First-principles data

bare TiN(100), bis(ethylcyclopentadienyl)ruthenium adsorbed on a full inhibitor layer of 1,3-diisopropylimidazol-2-ylidene (bound by IiPr → C9H15N2* + ½ H2; 1.7 per nm²), less one molecule per cell,, 1.78 nm² cell, gas at 10 Pa; transition-state theory on r2SCAN+rVV10 (remark: not checked against measurements; its electronic state is in doubt; with estimated vibrations); log10 of the equilibrium fractional coverage by the intact molecule at 250 °C, ignoring reactions -3.8
chlorinated monoclinic HfO2(-111) surface with 2.3 terminal and 6.9 bridging Cl atoms per nm², methoxo(methyl)bis(methylcyclopentadienyl)hafnium adsorbed, 1.31 nm² cell, gas at 10 Pa; transition-state theory on ωB97M-V//r2SCAN+rVV10 (remark: not checked against measurements; includes the strain of a crowded layer); log10 of the equilibrium fractional coverage by the intact molecule at 250 °C, ignoring reactions -7.1
W (110), bare, tetrakis(dimethylamido)hafnium adsorbed on a full inhibitor layer of phenylphosphonic acid (bound by PhPO3H2 → PC6H6O3* + ½ H2; 2.0 per nm²), 1.48 nm² cell, gas at 10 Pa; transition-state theory on optB88-vdW//r2SCAN+rVV10 (remark: not checked against measurements; with estimated vibrations); log10 of the equilibrium fractional coverage by the intact molecule at 250 °C, ignoring reactions -5.3
amorphous Al2O3 surface with an OH density of 7.2 nm⁻², bis(acetylacetonato)dicarbonylruthenium adsorbed, 2.22 nm² cell, gas at 10 Pa; transition-state theory on HSE06-D3(BJ)//r2SCAN+rVV10 (remark: not checked against measurements; one patch of a glass that a learned potential made; the slab has a lower form); log10 of the equilibrium fractional coverage by the intact molecule at 250 °C, ignoring reactions -2.7
bare Ru(0001), H2 adsorbed on a full inhibitor layer of diethyl sulfide (bound by Et2S → C2H5S* + C2H5*; 2.5 per nm²), 1.57 nm² cell, gas at 10 Pa; transition-state theory on r2SCAN+rVV10 (remark: this method missed its lab check on layers' densities and losses; a bond of the adsorbed molecule is much longer than in the gas; the reference surface relaxed to a lower form); log10 of the equilibrium fractional coverage by the intact molecule at 250 °C, ignoring reactions -4.3
Cu (110), bare, bis(ethylcyclopentadienyl)ruthenium adsorbed, 1.08 nm² cell, gas at 10 Pa; transition-state theory on r2SCAN+rVV10 (remark: crowded by its periodic images); log10 of the equilibrium fractional coverage by the intact molecule at 250 °C, ignoring reactions -0.9
F/NH-terminated amorphous Si3N4 (4.3 F nm⁻², 4.3 NH nm⁻²), bis(ethylcyclopentadienyl)ruthenium adsorbed, 1.16 nm² cell, gas at 10 Pa; transition-state theory on rev-vdW-DF2//r2SCAN+rVV10 (remark: not checked against measurements; crowded by its periodic images; one patch of a glass that a learned potential made; the slab has a lower form); log10 of the equilibrium fractional coverage by the intact molecule at 250 °C, ignoring reactions -6.9
methylated amorphous SiO2 (a model of SiOCH), with 2.8 Si-CH3 and 1.4 OH per nm², tris(tert-butoxy)(hydroxy)silane adsorbed on a full inhibitor layer of (dimethylamino)trimethylsilane (bound by SiMe3(NMe2) + H* → SiC3H9* + C2H7N; 0.7 per nm²), 1.45 nm² cell, gas at 10 Pa; transition-state theory on HSE06-D3(BJ)//r2SCAN+rVV10 (remark: not checked against measurements; one patch of a glass that a learned potential made; the slab may have a lower form; with estimated vibrations); log10 of the equilibrium fractional coverage by the intact molecule at 250 °C, ignoring reactions -7.0
Rh (111), bare, tetrakis(dimethylamido)hafnium adsorbed on a full inhibitor layer of aniline (bound by aniline → C6H6N* + ½ H2; 3.0 per nm²), 0.99 nm² cell, gas at 10 Pa; transition-state theory on r2SCAN+rVV10 (remark: not checked against measurements; r2SCAN+rVV10's magnetism here may be an artefact; with estimated vibrations); log10 of the equilibrium fractional coverage by the intact molecule at 250 °C, ignoring reactions -5.3
native oxide of Co metal (wurtzite CoO(0001) model, 5.7 bridging OH groups per nm²), tricarbonyl(trimethylenemethane)ruthenium adsorbed on a full inhibitor layer of butylphosphonic acid (bound by BuPO3H2 → PC4H10O3* + H*; 2.8 per nm²), less one molecule per cell,, 1.40 nm² cell, gas at 10 Pa; transition-state theory on optB88-vdW//r2SCAN+rVV10 (remark: not checked against measurements; this method nearly closes the oxide's gap; with estimated vibrations); log10 of the equilibrium fractional coverage by the intact molecule at 250 °C, ignoring reactions -2.9